First-principles data

Q: What does DD-RSH-CAM give for an interstitial potassium atom in ordered In$_{0.5}$Al$_{0.5}$P (space group P$\bar{4}$m2, no. 115)?
A: The shortest K–Al bond length, q = +1 is 2.72 Å.